{"formula": "bare Ru(0001) surface", "case": "(cyclopentadienyl)tris(dimethylamido)hafnium adsorbed on a full inhibitor layer of acetylacetone (enol) (bound by Hacac → C5H7O2* + ½ H2; 2.5 per nm²), surface cell area 1.57 nm²", "xc": "transition-state theory on optB88-vdW//r²SCAN+rVV10", "remark": "not checked against measurements; with estimated vibrations", "Arrhenius activation energy of molecular desorption at 250 °C [eV]": 1.10, "log10 of the rate coefficient for molecular desorption in s⁻¹ at 150 °C": 6.0, "log10 of the rate coefficient for molecular desorption in s⁻¹ at 250 °C": 8.5, "log10 of the rate coefficient for molecular desorption in s⁻¹ at 350 °C": 10.2}
{"formula": "clean amorphous HfO2 surface", "case": "etch step *HfF3 + HF(g) → *HfF3-F + H (on 1 O) (HF splitting its H-F bond; once the site has reacted with 3 HF), 1.19 nm² supercell", "xc": "r²SCAN+rVV10", "remark": "one patch of a glass that a learned potential made", "ZPE correction to the activation energy from the adsorbed state [eV]": 0.00, "ZPE correction to ETS (referenced to separated reactants) [eV]": 0.06, "ZPE correction to the adsorption energy before reaction [eV]": 0.06}